Task: estimate the r2SCAN on HSE06 geometries result for S on O's site in monoclinic HfO2 [P21/c] (charge -1, spin 1/2, on the O site with 3 Hf at a mean 2.08 Å, about C1 symmetry, nucleus: Hf with 7 O at 2.05 to 2.26 Å, 5.58 Å from the atom with the most spin) (remark: hardly checked against measurements for such a metal; the orbital term is left out, and may be large; the isotropic part lacks core polarization).
Answer: Hf-177 isotropic HFCC 11.9 MHz and dipolar ¹⁷⁷Hf hyperfine coupling constant T (A∥ = a_iso + 2T) -0.31 MHz